With TM, we obtain for BaCaMnTe3 (barium calcium manganese telluride) (space group Cmcm, No. 63) (remark: not the ground state) a largest spin moment on one atom of 4.218 μB.
Calculations on MgPd9Zn2 intermetallic (space group P4/mmm, No. 123) with HSE12 yield a density of states within about 0.4 eV of the Fermi level of 0.565 states/eV per atom.
With HSE06+BSE, we obtain for RbCdBiCl6 (space group P312) a binding energy of the lowest direct exciton of 1.263 eV, an energy of the lowest bright exciton of 3.821 eV and a refractive index at 589 nm with excitons of 2.002.
With MACE-MPA-0 (machine-learned potential), we obtain for a Ga_Nb center (3-fold site) in hexagonal perovskite Ba5Nb4O15 (1 out of 4) a substitution energy of 6.9 eV.
With r²SCAN, we obtain for a Pd_Pt center (12-fold site) in Pt5Sn2 intermetallic (space group P4/mmm, No. 123) (1 out of 20) a density of states within about 0.4 eV of the Fermi level of 0.257 states/eV per atom.
Calculations on a neutral Va_As center (site 3 of 5) in Al3As5In3Sb (space group P3m1, No. 156) (36-atom host supercell, chemical potentials taken from the elemental phases) with r²SCAN yield a formation energy of 3.0 eV.
With HSE06, we obtain for a Ge_Sn center (site 1 of 2) in MoReSn2S8 (molybdenum rhenium tin sulfide) (space group P1, No. 1) (1 out of 6) a density of states within about 0.4 eV of the Fermi level of 0.194 states/eV per atom.
Calculations on a Pt_In center in orthorhombic indium monosulfide (1 out of 16) with GGA-PBEsol yield a lattice constant a of 3.910 Å, a lattice constant b of 11.22 Å, a lattice constant c of 3.922 Å, a mean distance from the doped site to its 4 nearest neighbours of 2.413 Å and a change in volume per atom of -6.667 %.
With r²SCAN, we obtain for As3Bi2PSb2 (space group Cm, No. 8) a formation energy of 0.0 eV/atom.
Calculations on La3Cu intermetallic (space group Pnma, No. 62) with r²SCAN yield a density of states within about 0.4 eV of the Fermi level of 1.173 states/eV per atom.
Calculations on a Ga_Zr center in Co2ZrSi2 (cobalt zirconium silicide) (space group I4/mmm, No. 139) (1 out of 5) with GGA-PBEsol yield a substitution energy of 4.1 eV.
With TM, we obtain for the CNSTl(010) surface (space group Pbcm, No. 57) (film thickness 16.7 Å) an ionization potential of 5.6 eV.
With HSE06, we obtain for a (10-10)-oriented surface of Mg3Y2Au4 intermetallic (space group P-3m1, No. 164) (film thickness 8.2 Å) (remark: doubtful) a density of states within about 0.2 eV of the Fermi level of 0.478 states/eV per atom.
Calculations on an As_O center in CsCuK4O2Se (space group P4/mmm, No. 123) (1 out of 8) with SevenNet-l3i5 (machine-learned potential) yield a substitution energy of 4.0 eV.
With MS1, we obtain for Sr4Pd5Zn3 intermetallic (space group P-6m2, No. 187) a density of states within about 0.4 eV of the Fermi level of 0.371 states/eV per atom.
With LDA, we obtain for a S_Cl center (4-fold site) in rubidium silver bismuth chloride (Rb2AgBiCl6) (space group I4/m, No. 87) (1 out of 18) a substitution energy of 2.2 eV.
With SCAN+rVV10, we obtain for a Br_Se center (site 5 of 5) in Pt2Se5Ta2Te3 (space group P3m1, No. 156) (1 out of 20) a substitution energy of 0.2 eV.
With mBEEF, we obtain for a 2D slab of As2S2Se an electron affinity of 3.7 eV.
With SevenNet-0 (machine-learned potential), we obtain for SrLa3Pd4As4 (strontium lanthanum palladium arsenide) (space group C2/m, No. 12) a shear modulus (Hill average) of 23.14 GPa, a Young's modulus (Hill average) of 63.30 GPa, a highest zone-centre vibration of the computed cell of 172.0 cm⁻¹, an energy of mixing from LaPdAs and SrPdAs in the P63/mmc structure of -1.946 meV/atom, a Poisson's ratio (Hill average) of 0.368 and a longitudinal speed of sound in a polycrystal of 3.867 km/s.
Calculations on MoV3S8 (molybdenum vanadium sulfide) (space group P1, No. 1) with PBEsol+DMFT yield a largest lasting moment of a d shell in the paramagnet of 0.545 μB and a largest instantaneous moment of a d shell of 1.842 μB.
With r²SCAN, we obtain for a (100) thin film of iridium monoboride (IrB) (approx. thickness 8 Å, Rh instead of the outermost Ir) a density of states within about 0.2 eV of the Fermi level of 0.514 states/eV per atom.
Calculations on a (11-20)-oriented surface of K5LiSb2 (potassium lithium antimonide) (space group R-3m, No. 166) (film thickness 11.9 Å) with GGA-PBEsol yield a calculated band gap of 0.4 eV.
With BEEF-vdW, we obtain for a (110)-oriented surface of ZrTi2C3 (zirconium titanium carbide) (space group I4/mmm, No. 139) (film thickness 8.9 Å) a density of states within about 0.2 eV of the Fermi level of 0.187 states/eV per atom.
With r2SCAN+rVV10, we obtain for a (100)-oriented surface of NbNi4 intermetallic (space group Imma, No. 74) (film thickness 7.6 Å) a surface energy of 2.8 J/m2.